Calculated properties

Task: estimate the ωB97M-V//r2SCAN+rVV10 result for the reaction Zr(NH3)* + NH3(g) → Zr(NH3)2* at a top Zr atom (originally bonded to 6 F; already out on the surface, 6.4 Å from its lattice site) on fluorinated monoclinic ZrO2(-111), with 18.0 F per nm² (in a rebuilt form of the surface, 1.33 nm² cell) (remark: not checked against measurements; includes a rearrangement of the surface; the last uptake includes an O atom's return to its site; the surface has many rebuilt forms, and lower ones may exist; the surface is metastable, as it has a lower form).
Answer: energy of reaction for ligand uptake -1.58 eV

Q: What does HSE06-D3(BJ)//r2SCAN+rVV10 give for the reaction Zr(OCH3)2* + F* + Si(CH3)3(OCH3)(g) → Zr(OCH3)3* + SiF(CH3)3(g) at the added Zr atom (originally bonded to 6 F) on β-ZrF4(100) with one added ZrF4 unit (1.54 nm² cell) (remark: not checked against measurements)?
A: The energy of reaction for ligand uptake is -0.50 eV.

Task: estimate the rev-vdW-DF2//r2SCAN+rVV10 result for the reaction Sn(CF3COO)2* + F* + CF3COOH(g) → Sn(CF3COO)3* + HF(g) at a top Sn atom (originally bonded to 6 F) on SnF$_4$(001) (simulation cell with a 1.65 nm² cross-section parallel to the surface) (remark: not checked against measurements; a state may be metastable).
Answer: energy of reaction for ligand uptake 0.22 eV

Task: estimate the RPBE//r2SCAN+rVV10 result for the reaction Mn* + dmpe(g) → Mn(dmpe)* (dmpe = 1,2-bis(dimethylphosphino)ethane) at a top Mn atom (originally bonded to 5 Cl) on MnCl$_2$(10-14) (simulation cell with a 1.58 nm² cross-section parallel to the surface) (remark: not checked against measurements).
Answer: energy of reaction for ligand uptake -0.71 eV